DFT results

Calculations on a C atom (in a molecule with no bond to the surface; bonded to 2 F and 2 C; one of 4 alike) of intact adsorbed octafluorocyclobutane on clean amorphous InGaZnO4 surface (coverage 0.86 per nm²) with r2SCAN+rVV10 (remark: one small patch, and a learned potential made the glass) yield a shortest bond length C-F of 1.32 Å, a longest bond length C-F of 1.35 Å, a bond length C-C of 1.58 Å and a height above the adsorbate-free surface's top heavy atom of 1.0 Å.

Calculations on a Ga atom (bonded to 5 O; to 4 O without the defect; 2.48 Å from the defect) at interstitial H (charge -1; as a hydroxyl; nearest metals Ga at 2.3 Å, Ga at 2.5 Å, In at 2.6 Å, Ga at 2.6 Å and In at 2.9 Å) in amorphous indium-gallium oxide (1:1 In:Ga) with LAK on r2SCAN geometries (remark: such values missed their lab check; a learned potential made the glass; metals trap two of the electrons, and in HSE06 such forms are almost never as stable as charge +1; includes a lasting rearrangement of the glass) yield a quadrupole coupling C_Q of ⁷¹Ga of 22.1 MHz.

With r2SCAN meta-GGA, we obtain for a complex of a fluorine self-interstitial and a calcium-site vacancy (F_i–V_Ca) in cubic CaF2 (in its lowest form at each charge) (remark: not checked against measurements) a transition level above valence band (0/-1) of 0.50 eV, a pressure coefficient of the transition level's height above the valence band (0/-1) of 23 meV/GPa and a pressure coefficient of the transition level's depth below the conduction band (0/-1) of 44 meV/GPa.

With r2SCAN meta-GGA, we obtain for amorphous BN (sp²-bonded) containing one interstitial Rh atom (Fermi level at mid-gap) (remark: not checked against measurements; the glass is a bond-switching model; no lower charge was tried; the guest binds to a flaw of the glass in some cells) a most stable charge state of 0.00 e.

With HISS, we obtain for a molybdenum-on-cadmium substitution (Mo_Cd) in cadmium telluride CdTe (net spin 2 μB at charge +2 and 3 μB at charge +1) (remark: this method missed its lab check) a transition level above valence band (+2/+1) of 0.32 eV and a transition level below conduction band (+2/+1) of 1.53 eV.

With ωB97M(2) with measured sublimation enthalpies and rev-vdW-DF2's formation energy of the solid, we obtain for the reaction Co(iPr-dad)2(g) + Si2Cl6(g) + H2(g) → CoSi2(s) + 6 C2H4(g) + 4 HCN(g) + 6 HCl(g) (iPr-dad: 1,4-diisopropyl-1,4-diazabutadiene) (remark: the same calculation in ωB97M-V missed its lab check) a reaction enthalpy at 298 K of 12.00 eV.

Calculations on the gas-phase reaction InMeF2 → InMeF + F with a collision-limit estimate on ωB97M(2)//PBE0-D3(BJ) (remark: not checked against measurements) yield a log10 of an upper bound on the high-pressure rate constant in s⁻¹ (200 °C) of -34.1, a log10 of an upper bound on the high-pressure rate constant in s⁻¹ (300 °C) of -25.1 and a log10 of an upper bound on the high-pressure rate constant in s⁻¹ (400 °C) of -18.8.

Calculations on Bi on Mg's site in MgAl2O4 spinel [Fd-3m] (with the pure elements as reservoirs) with rev-vdW-DF2 with HSE06 band edges (remark: not checked against measurements) yield a formation energy with Fermi level in mid gap of 6.48 eV and a most stable charge with Fermi level in mid gap of 1 e.

With PBEsol on HSE06 geometries, we obtain for a complex of substitutional sulfur and substitutional sulfur (S_C–S_C) in cubic diamond (C) (charge +1, spin 1/2, about C2h symmetry) a net spin on all the C atoms of 0.60 electrons and a net spin on all the S atoms of 0.40 electrons.

With rev-vdW-DF2, we obtain for surface Rh(CH2CHCH2)(CO)2 splitting into Rh(CH2CHCH2)(CO) and CO, all adsorbed, on Al/Rh-terminated RhAl(110) precovered with 4.0 C2H5 per nm² (1.01 nm² cell) (remark: this method missed its lab check on clean surfaces' barriers) an energy of the transition state relative to the gas-phase reactant of -2.15 eV and an energy of the transition state less that on the clean surface, both relative to the gas of 0.53 eV.

Calculations on a complex of an yttrium-on-aluminum substitution and a silicon-on-aluminum substitution (Y_Al–Si_Al) in aluminum nitride AlN (charge 0, spin 1/2, about C1 symmetry, nucleus: Y with 5 N at 2.15 to 2.92 Å, part of the defect, 2.96 Å from the atom with the most spin) with HSE06 hybrid DFT (remark: the isotropic part lacks core polarization) yield an isotropic ⁸⁹Y hyperfine coupling a of -28.5 MHz and an axial ⁸⁹Y hyperfine coupling b (A∥ = a + 2b) of -10.2 MHz.

With optB88-vdW//rev-vdW-DF2, we obtain for the decomposition of SiCl3I* to SiCl2I* and Cl* on the Sc/Si-terminated (010) surface of ScSi indexed with c < a < b (remark: the same calculation in rev-vdW-DF2 missed its lab check; it probably has a faster way to split; only an estimate, as no saddle converged; a reactant or product has no intact minimum) an energy of the transition state relative to the gas-phase reactant of -0.46 eV.

Calculations on the dissociation of adsorbed CH3CH2I into C2H5* and I* on Ru(0001) bearing 1.3 hexafluoroacetylacetonate per nm² (1.59 nm² cell, hfac: hexafluoroacetylacetonate) with rev-vdW-DF2 (remark: this method missed its lab check on clean surfaces' barriers; further bonds break past the saddle) yield an activation barrier from the adsorbed reactant of 0.24 eV and a reverse activation barrier from the separately adsorbed products of 1.76 eV.

With r2SCAN with half a core hole, we obtain for the mean spectrum of 8 random O atoms in amorphous indium-gallium oxide (1:5 In:Ga) (defect-free, quenched sample 6, 1 eV broadening, energy scale calibrated to ZnO's measured peak) (remark: such values missed their lab check; a learned potential made the glass) an onset of the O K-edge absorption (where the cross-section reaches 0.25 Mb) of 532.72 eV, a centroid of the O K-edge absorption (over 528 to 548 eV) of 539.14 eV and a peak energy of the O K-edge absorption (the only peak) of 537.5 eV.

Calculations on a complex of a silicon-on-hafnium substitution and a niobium-on-hafnium substitution (Si_Hf–Nb_Hf) in monoclinic HfO2 [P21/c, no. 14] (charge -2, spin 1/2, about C1 symmetry, nucleus: Si with 3 O at 1.65 to 1.70 Å, part of the defect, 3.71 Å from the atom with the most spin) with DD-PBE0 on HSE06 geometries (remark: may be spin-contaminated; the isotropic part lacks core polarization) yield an isotropic ²⁹Si hyperfine coupling a of 1665 MHz and an axial ²⁹Si hyperfine coupling b (A∥ = a + 2b) of 59.9 MHz.

With r2SCAN meta-GGA, we obtain for Cl-decorated O vacancy near the interface of amorphous HfO2 on amorphous SiO2 (0.3 Å into the amorphous HfO2 from interface 1) (remark: one site in one model; a lower structure may be missing; not checked against measurements) a passivation reaction energy (negative if exothermic) exchanging atoms with Cl2 molecules (Fermi level at mid-gap of amorphous HfO2) of -2.26 eV and a passivation reaction energy (negative if exothermic) from HCl, releasing 1/2 H2 (Fermi level at mid-gap of amorphous HfO2) of -1.30 eV.